[r2SCAN meta-GGA] Ti4SiC2 in Cmcm, orthorhombic, (021) surface plane: surface energy per unit area = 2.4 J m-2
[r2SCAN meta-GGA] Ta2Pt3Se8 in Pbam, (120) surface (remark: may be polar): surface energy per unit area = 0.2 J m-2
[r2SCAN meta-GGA] Au2Mg3Tm in P-62m, hexagonal, (0001) surface plane: surface energy per unit area = 0.9 J m-2
[DFT (PBEsol)] Ga5Ni in I4/mcm, tetragonal, (211) surface plane, no spin: surface energy per unit area = 0.9 J m-2